With r2SCAN, we obtain for ordered Ta₀.₅Nb₀.₅W₃ (P4/mmm, tetragonal) (biaxially strained by +3% in the (001) plane) a theoretical band gap of 0.0 eV.

Calculations on PbAg₂GeO₄ (I222, orthorhombic) (pressurized to 12 GPa) with r2SCAN yield a theoretical band gap of 1.0 eV.

With r²SCAN+D3(BJ), we obtain for Bi₄Sn₃O₁₂ (I4/mmm, tetragonal) (with the lattice vectors of Bi₄Ti₃O₁₂) a theoretical band gap of 2.3 eV.

Calculations on Nb₂Ti₃V₄ (P3̄m1, trigonal) (biaxially strained by +1% in the (0001) plane) with AM05 yield a theoretical band gap of 0.0 eV.